Calculated properties

Within r2SCAN molecular dynamics, one impact of a neutral 15 eV Ar atom on p(2×2)-reconstructed clean Si(100) with buckled dimers (incident along the normal, aimed at a point 0.1 Å from the middle of the widest gap between the top atoms, on a line that passes 2.00 Å from Si 1.4 Å below the top and 0.10 Å from Si 2.7 Å below the top, slab at 0 K, depths below the host's highest atom, negative above it) (remark: one trajectory, not a mean) is found to have an E_kin of the slab at 1.3 fs of 0.00 eV, an E_kin of the slab at 8.9 fs of 0.00 eV, an E_kin of the slab at 16.6 fs of 0.00 eV, an E_kin of the slab at 24.4 fs of 0.02 eV, an E_kin of the slab at 32.8 fs of 0.24 eV and an E_kin of the slab at 46.5 fs of 3.18 eV. The etch step (*O)2Si(OH)2 + H2O(g) + NH3(g) → (*O)Si(OH)3 + *OH + NH3(g) (H2O breaking the Si-O back bond, with NH3 as the proton's relay; once the site has reacted with 1 H2O) on single-silanol-terminated (101) surface of α-cristobalite SiO2 with a hydroxyl density of 4.9 nm⁻² (lateral cell size: 1.63 nm²) was studied in rev-vdW-DF2//r2SCAN+rVV10 (remark: not checked against measurements; a better way to the gas may need less), where its desorption energy E_des of the volatile product equals 0.76 eV. An H atom (neighbours Zn at 1.67 Å (which has 3 O), Zn at 1.67 Å (1 O); nearest O at 2.45 and 2.85 Å) at an O vacancy holding one H (charge -1; as H on metal; the missing O was bonded to 1 In and 2 Zn; nearest metals Zn at 1.2 Å, In at 1.9 Å, Zn at 2.1 Å, Ga at 3.1 Å and Zn at 3.7 Å) in underdense amorphous InGaZnO4 of density 5.53 g/cm³ was studied in HSE06 on r2SCAN geometries (remark: such values missed their lab check, which had only other elements; a learned potential made the glass; metals trap two of the electrons, and in HSE06 such forms are almost never as stable as charge +1; includes a lasting rearrangement of the glass), where its C_Q(²H) equals 0.056 MHz and its asymmetry parameter η of the electric field gradient tensor equals 0.53. Within RPBE on rescaled rev-vdW-DF2 geometries, P in place of one Ru atom 0.8 Å below the stepped Ru(10-15) surface (remark: the same calculation in rev-vdW-DF2 missed its lab check on pure metals) is found to have an energy change on replacing one ruthenium atom with phosphorus drawn from gaseous PH3 less 3/2 H2, the removed atom going to solid ruthenium of -1.01 eV and a segregation energy E_seg with respect to the same type of site at a depth of 3.9 Å (negative if this site is favoured) of -1.68 eV. Within r2SCAN+rVV10, the reaction BuCCH → C6H9* + H* (by C-H scission; BuCCH = 1-hexyne) on pristine Cu(111) (0.88 nm² periodic slab model) is found to have a dTS(C–H) of the bond cleaved in the reaction of 1.55 Å, a TS imaginary frequency (lower bound) of 1179 cm⁻¹ and a ΔE_ZPE of the transition state with respect to the isolated reactants of -0.19 eV. interstitial Li in amorphous Si2N2O (+1 charge state, Fermi level at the middle of the gap, averaged over supercells using the most stable site in each) was studied in r2SCAN+rVV10 on r2SCAN geometries (remark: not checked against measurements; a learned potential made the glass; the guest binds to a flaw of the glass in some cells), where its heat of solution relative to bulk Li equals -1.57 eV and its insertion energy relative to an isolated Li atom equals -3.19 eV. BH2OH(ads) → BH2(ads) + OH(ads) on Mo(110) was studied in rev-vdW-DF2, where its length of the breaking B-O bond in the transition state equals 2.12 Å, its ν_imag of the transition state (magnitude, slab frozen) equals 296 cm⁻¹, its net Bader charge of the adsorbate at the transition state equals -0.96 e and its zero-point energy correction to the forward activation energy equals -0.07 eV. Within ωB97M-V//r2SCAN+rVV10, the reaction SiH4(g) + H* → SiH3* + H2(g) (exchange with a surface group; the molecule's H atom bonds to the surface group's H atom, and the rest of the molecule stays on the surface) at a surface Al atom on H-covered AlN(0001) (H on three top atoms in four, 1.00 nm² cell) (remark: not checked against measurements) is found to have an adsorption energy prior to reaction, negative for binding of -0.95 eV, a reaction energy ΔE, separated reactants → separated products of -0.35 eV, a pre-desorption reaction energy, from separated reactants to adsorbed products of -0.77 eV and a desorption energy E_des (gaseous product) of 0.42 eV. Within RPBE//r2SCAN+rVV10, the ligand transfer F* + AlCl(CH3)2 → CH3* + AlFCl(CH3), which hands CH3 to a top Al atom (originally bonded to 3 O and 3 F) on fluorinated α-Al2O3(0001) with 15.3 F/nm² (in-plane supercell area: 1.37 nm2) (remark: not checked against measurements) is found to have a pre-reaction adsorption energy, negative for a bound state of 0.21 eV and an overall reaction energy for the lowest-energy surface structure found, separated reactants to separated products of 1.14 eV. Within B3LYP-D4/C-PCM, the first transition state in the aqueous cleavage of the B-N bond of B(OH)2-NHBH2 (a cluster model of boron nitride) by OH⁻ (3 further explicit waters, etchant at 1 mol/L, associative path; at this point: B-O forms and H transfer) is found to have a B-N bond distance (bond to the leaving group) of 1.493 Å, a magnitude of the imaginary wavenumber of 257 cm⁻¹, a forming B–O bond distance of 1.984 Å and an angle between the forming bond and the leaving-group bond of 100 °. Within r2SCAN meta-GGA, an O atom (bonded to 3 In; to 2 In and 1 Zn without the defect; 1.52 Å from the defect) at interstitial H (charge -1; as a hydroxyl; nearest metals Zn at 2.3 Å, In at 2.6 Å, In at 2.8 Å, Zn at 2.9 Å and In at 2.9 Å) in amorphous In-Ga-Zn-O (In:Ga:Zn = 5:1:6) (remark: such values missed their lab check; a learned potential made the glass; it may ionize in a larger cell; metals trap two of the electrons, and in HSE06 such forms are almost never as stable as charge +1) is found to have a C_Q (e²qQ/h) of ¹⁷O of -2.97 MHz and an asymmetry parameter η of the electric field gradient tensor of 0.36. Within scalar-relativistic PBE0, an isolated pair of neutral Co and Sb atoms (lowest electronic state found, relative to the separate atoms) (remark: not checked against measurements) is found to have an interaction energy at a separation of 1.3 Å of 40.72 eV, an interaction energy at a separation of 1.4 Å of 26.00 eV, an interaction energy at a separation of 1.5 Å of 16.22 eV, an interaction energy at a separation of 1.6 Å of 9.770 eV, an interaction energy at a separation of 1.8 Å of 2.678 eV and an interaction energy at a separation of 2 Å of -0.225 eV.